(010) CsRbPdSe2 surface (Imm2), 19.0 Å thick by DFT-PBEsol -> E_vac − E_CBM 3.58 eV
Mo4S5Se2Te, neutral Te-on-Se antisite (site 2 of 2) in a sheet, 36-atom cell by SOGGA (remark: doubtful) -> E_vac − E_CBM 3.71 eV
(010) InGaAsSb surface (Cm), 6.5 Å thick by sX-LDA -> E_vac − E_CBM 4.72 eV
GdCuO2, (11-20) surface slab, about 7 Å thick, orientation given in the ordered crystal's axes, with gallium in place of the outermost gadolinium by DFT-HSE06 -> E_vac − E_CBM 3.08 eV
CdO (P63/mmc), (10-10) surface, 10.0 Å film by DFT-PBEsol -> E_vac − E_CBM 4.95 eV
La3CuO6, (110) surface slab, about 10 Å thick, orientation given in the ordered crystal's axes, with selenium in place of the outermost oxygen by DFT-HSE06 -> E_vac − E_CBM 5.00 eV
LiAlP2S6, atomically thin sheet by MS0 -> E_vac − E_CBM 3.26 eV
InCdBr3 (Pnma), (001) surface, 15.1 Å film by DFT (LDA) -> E_vac − E_CBM 3.93 eV